Calculated properties

| crystal | space group | case | functional | remark | result |
|---|---|---|---|---|---|
| Ge₃Si | P3m1, #156 | (0001)-plane biaxial strain: -1.5% | PET-OMat-S (machine-learned potential) | - | energy relative to the unstrained cell 5.353 meV/atom; mean in-plane stress, positive in tension -2.548 GPa |
| Mo4Se7Te | Pm | +4.5% biaxial strain in the (001) plane | GFN1-xTB (tight binding) | doubtful: it relaxed to a cell whose proportions differ from the given one's by over 8% | theoretical smallest direct gap 0.802 eV |
| W₃Mo₅N₈ | P6̄m2, #187 | at 4 GPa | PET-MAD-S 1.6 (machine-learned potential) | - | volume 9.9 Å³/atom |
| Sr₂HfPbO₆ | P4/mmm, #123 | - | DFT-PBEsol | doubtful | hole mass (harmonic mean over directions) 0.632 m_e |